Crystal  Space group  Theory  Result
hexagonal BaMg3  P6_3/mmc, no. 194  N12-SX  theoretical energy band gap 0.00 eV
tetragonal InAl2As3  I-4m2, no. 119  DFT (LDA)  average volume per atom 23.9 Å³/atom
NaHfS2  R-3m  DFT-HSE06  average volume per atom 19.4 Å³/atom
orthorhombic TaNb2MoCo2  Fmm2, no. 42  DFT-r2SCAN  a-axis lattice constant 4.922 angstrom; unit-cell edge length b 8.561 angstrom; length of lattice vector c 8.522 angstrom; density 10.74 g/cc; average nearest-neighbor distance 2.541 angstrom